{"formula": "Sb₆S₄Se₂Te₃", "sg": "Cm, no. 8", "xc": "HLE17", "electron effective mass [m_e]": 0.22}
{"formula": "iron (Fe)", "case": "(0001)-oriented slab, thickness of about 8 Å, with substitution of the outermost Fe by Ag", "xc": "MS0", "density of states within about 0.2 eV of the Fermi level [states/eV per atom]": 0.677, "spin polarisation near the Fermi level [%]": -46.37, "largest spin moment on one atom [μB]": 2.494}
{"formula": "SrMg₃Ag₂", "sg": "P6/mmm, no. 191", "case": "neutral silver vacancy defect, supercell of 36 atoms", "xc": "DFT-r2SCAN", "density of states within about 0.4 eV of the Fermi level [states/eV per atom]": 0.505}
{"formula": "Ni₅Sb₂", "sg": "P1̄, no. 2", "case": "tin atom occupying an antimony lattice site (10-fold site), 1/8 substitution", "xc": "DFT-r2SCAN", "lattice constant a [Å]": 5.392, "lattice constant b [Å]": 6.080, "lattice constant c [Å]": 6.959, "mean distance from the doped site to its 10 nearest neighbours [Å]": 2.608, "change in volume per atom [%]": -0.093}